First-principles data

Formula	Symmetry	System	Functional	Remark	Result
HfPd2NiGe2	P-4m2	lattice fixed to that of TiPd2NiGe2	r²SCAN	-	average nearest-neighbor distance 2.524 Å; mean bond length between the Hf site and its 12 nearest neighbours 2.706 Å
Pb2Mg2SSe3	P4mm	+3% biaxial strain in the (110) plane	GLLB-SC	-	mh* (harmonic average over directions) 0.280 m_0
NaSmSe2	R-3m	-	PET-OMat-S (machine-learned potential)	-	volume 27 Å³ per atom
TiCuSi	P63/mmc	-	PBEsol	-	formation energy from the elements -0.6 eV/atom
C6H4O4	P21/c	-	M08-HX	-	theoretical band gap Eg 6.0 eV
CrPt5	P4/mmm	-	MACE-MPA-0 (machine-learned potential)	-	isotropic shear modulus μ (Hill approximation) 70.15 GPa; isotropic Young's modulus in the Voigt–Reuss–Hill (VRH) scheme 191.2 GPa; elastic stiffness constant C11 351.8 GPa; elastic stiffness constant C12 142.4 GPa; elastic stiffness constant C13 197.4 GPa; elastic stiffness constant C33 318.0 GPa
C3H7NO2	P-1	-	LDA	-	CBM effective mass 2.73 m_0
ZrRuFeSn	P4/nmm	-	HSE06	doubtful: it includes the strain energy of another functional's geometry	energy relative to the ordered F-43m structure 5.650 meV atom⁻¹
Nb2Co2Al	Immm	-	HSE06	-	bulk modulus B0 208 GPa
ordered InTe0.5S0.5	P4/mmm	-	AM05	-	theoretical band gap Eg 0.0 eV
Ca2ZnO3	P-3m1	-	PBEsol	-	CBM effective mass 0.37 m_0
Ga4Al2PSb5	P3m1	+2.25% [1-100] uniaxial strain, lateral dimensions fixed	SevenNet-0 (machine-learned potential)	-	strain energy per atom 3.116 meV atom⁻¹; uniaxial tensile stress (negative in compression) 1.530 GPa
ZnInAlSeTe3	P1	-	MACE-MPA-0 (machine-learned potential)	-	lowest zone-center optical phonon frequency (negative if imaginary) 56.66 1/cm
C9H5N	P-1	-	vdW-DF-cx	-	mh* (harmonic average over directions) 3.453 m_0
ordered SnTe0.25S1.75	R3m	-	r²SCAN+rVV10	-	volume 24 Å³ per atom
TiCo2P2	I4/mmm	lattice fixed to that of ZrCo2P2	HSE06	-	net magnetization 0.3 Bohr magnetons per atom
Mg2InSbO6	R3	-	optPBE-vdW	without LO-TO splitting	ω_max(Γ) 648 1/cm
PdNiPtSi2	Pmc21	+1.2% biaxial strain in the (100) plane	SevenNet-0 (machine-learned potential)	doubtful: it relaxed to a cell whose proportions differ from the given one's by over 8%	strain energy per atom 2.580 meV atom⁻¹; average in-plane normal stress (+ tensile, − compressive) 2.662 GPa
Nb3TiC2Ge2	P3m1	-	PBEsol	-	elastic stiffness constant C33 281.1 GPa; elastic stiffness constant C44 159.8 GPa; ν_VRH 0.294; aggregate compressional wave velocity VP 6.528 km/s; transverse sound velocity vt of the polycrystalline aggregate 3.523 km/s; Debye temperature derived from elastic moduli 488.2 K
C8H6N2O2Te4	P-1	-1% equibiaxial strain in (010)	r²SCAN+D3(BJ)	-	DOS near EF (about ±0.4 eV) 0.086 states/eV per atom
Ge3SnHf2O9	P4/mmm	at 1.5 GPa	PBEsol	doubtful	CBM effective mass 0.28 m_0
antipolar orthorhombic ZrO2	-	+0.8% equibiaxial strain in (001)	r²SCAN	-	CBM effective mass 1.39 m_0
Mo7Ru	Im-3m	lattice fixed to that of V7Ru	PBEsol	-	bulk modulus B0 523 GPa
LaY2O4	Cmcm	-	r²SCAN	doubtful: the average over energy may be far from the value at the Fermi level itself, and can even change the other way	DOS near EF (about ±0.4 eV) 0.218 states/eV per atom